formula	symmetry	case	theory	remark	result
Hf$_6$MnVN$_2$	Amm2, no. 38	-	r2SCAN+rVV10	-	density of states N(E) averaged over approximately E$_F$ ± 0.4 eV 0.579 states/eV per atom; spin polarisation of the electronic states near the Fermi level -14.10 %; maximum local spin moment 3.629 Bohr magnetons
La$_2$Au$_3$GaAl$_4$	P$\bar{4}$m2, no. 115	substitutional Sn impurity at the Al site (site 2 of 3), doped with 25% tin	r2SCAN meta-GGA	-	density of states N(E) averaged over approximately E$_F$ ± 0.4 eV 0.337 states/eV per atom
ScAgTe$_2$	P$\bar{4}$2$_1$m, no. 113	-	HSE06 hybrid DFT	-	calculated widest band gap in the vicinity of the Fermi level 1.024 eV; calculated energy of the lowest unoccupied state relative to the highest occupied state 1.024 eV
NbSnS$_3$Se	P3m1, no. 156	substitutional Pb impurity at the Sn site (next to 6 S), site fraction 1/6	rVV10	-	density of states N(E) averaged over approximately E$_F$ ± 0.4 eV 0.426 states/eV per atom
SrNi$_2$Ge$_2$	I4/mmm, no. 139	(101) surface, film thickness 3.8 Å	DFT (PBEsol)	doubtful	WF 4.5 eV
Na$_2$TlAs	P2$_1$/m, no. 11	-	PET-OMat-S (machine-learned potential)	without LO-TO splitting	highest phonon wavenumber at q = 0 (without LO–TO splitting) 180 1/cm
SrAl$_2$Ge$_2$O$_8$	P$\bar{3}$, no. 147	substitutional N impurity at the O site (2-fold site), site fraction 1/24	DFT (PBEsol)	-	total spin moment m$_s$ of the cell 1 Bohr magnetons; maximum local spin moment 0.608 Bohr magnetons
NiCu$_6$	C2/m, no. 12	-	MACE-MPA-0 (machine-learned potential)	-	Hill shear modulus 51.55 GPa; Hill Young's modulus E$_H$ 137.5 GPa; Poisson's ratio (Hill) 0.334; aggregate compressional wave velocity V$_P$ 4.844 km s⁻¹; polycrystalline shear wave velocity 2.419 km s⁻¹; Debye characteristic temperature from elastic data 354.4 K
Sc$_3$InGa$_4$O$_{12}$	C2/m, no. 12	-	HSE06 hybrid DFT	-	average distance from In to its 6 nearest neighbors 2.185 Å; average distance from Sc to its 6 nearest neighbors 2.139 Å
Ca$_3$MgS$_2$O$_2$	Cmmm, no. 65	-	r2SCAN meta-GGA	-	average distance from S to its 6 nearest neighbors 2.629 Å
ordered PuAs$_{0.75}$P$_{0.25}$	Pm$\bar{3}$m, no. 221	-	DFT (PBEsol)	-	density 10.94 g/cm³; ⟨d$_{NN}$⟩ 2.859 Å; cell length a 5.719 Å; average distance from As to its 6 nearest neighbors 2.859 Å; average distance from P to its 6 nearest neighbors 2.859 Å
CdZn$_2$STe$_2$	I$\bar{4}$m2, no. 119	-	rMS-RPBEl	doubtful: it includes the strain energy of another functional's geometry	E$_f$ -0.5 eV per atom
Hf2SnSe6	-	sheet	HSE06 hybrid DFT	-	valence band maximum below the vacuum level 6.4 eV
Ti$_5$Au$_2$Al	I4/mmm, no. 139	-	DFT (PBEsol)	-	lowest optical-branch frequency at the BZ center (negative for an imaginary mode) 59.13 1/cm
AuAg2S2	I4/mmm	N substituting for S, 1 in 10	r2SCAN meta-GGA	doubtful: it includes the strain energy of another functional's geometry	substitutional energy 3.4 eV
TiAl$_2$	Cmmm, no. 65	substitutional Ru impurity at the Ti site, site fraction 1/12	DFT (PBEsol)	-	density of states N(E) averaged over approximately E$_F$ ± 0.4 eV 0.516 states/eV per atom